With hybrid DFT (HSE06), we obtain for the (010) face of Sc₆Se₂S₃ (C2/m) (5.5 Å thick film) a calculated bandgap of 0.00 eV. Calculations on a neutral thorium monovacancy (V_Th) (next to 3 N and 1 O) in Th₂NAsO (P3m1) (30-atom cell, μ_i = μ_i(pure element)) with DFT (r2SCAN) yield an energy of formation of 10.92 eV.